DFT results

Within r²SCAN, CuScAs2O7 (space group C2) is found to have an elastic stiffness C46 of -1.1 GPa.
tetragonal Ag2Pd5V (space group #139) was studied in r²SCAN, where its elastic stiffness C11 equals 208 GPa, its elastic stiffness C12 equals 127 GPa, its elastic stiffness C13 equals 137 GPa, its elastic stiffness C33 equals 197 GPa, its elastic stiffness C44 equals 78.6 GPa and its elastic stiffness C66 equals 81.8 GPa.
triclinic C16H16Cl2N4O6 (space group #2) was studied in r2SCAN+rVV10, where its elastic stiffness C24 equals -2.9 GPa, its elastic stiffness C25 equals 1.4 GPa, its elastic stiffness C26 equals -4.0 GPa, its elastic stiffness C34 equals -0.7 GPa, its elastic stiffness C35 equals -3.7 GPa and its elastic stiffness C36 equals -0.5 GPa.
CaScAgIn (space group F-43m) was studied in r²SCAN, where its elastic stiffness C11 equals 69.6 GPa, its elastic stiffness C12 equals 52.4 GPa and its elastic stiffness C44 equals 39.6 GPa.
monoclinic Hg3Tl2S4 (space group #15) was studied in r2SCAN+rVV10, where its elastic stiffness C11 equals 40.7 GPa, its elastic stiffness C12 equals 27.3 GPa, its elastic stiffness C13 equals 15.0 GPa, its elastic stiffness C22 equals 63.5 GPa, its elastic stiffness C23 equals 22.6 GPa and its elastic stiffness C33 equals 34.2 GPa.
orthorhombic GaSbS3 (space group #62) was studied in r2SCAN+rVV10, where its elastic stiffness C44 equals 9.9 GPa, its elastic stiffness C55 equals 6.8 GPa and its elastic stiffness C66 equals 38.1 GPa.
WO(P2O7) (space group C2/m) was studied in r2SCAN+rVV10, where its elastic stiffness C11 equals 34.7 GPa, its elastic stiffness C12 equals 24.6 GPa, its elastic stiffness C13 equals 30.9 GPa, its elastic stiffness C22 equals 269 GPa, its elastic stiffness C23 equals 113 GPa and its elastic stiffness C33 equals 274 GPa.
Within r²SCAN, orthorhombic PtNi3 (space group #59) is found to have an elastic stiffness C11 of 365 GPa, an elastic stiffness C12 of 147 GPa, an elastic stiffness C13 of 140 GPa, an elastic stiffness C22 of 333 GPa, an elastic stiffness C23 of 162 GPa and an elastic stiffness C33 of 340 GPa.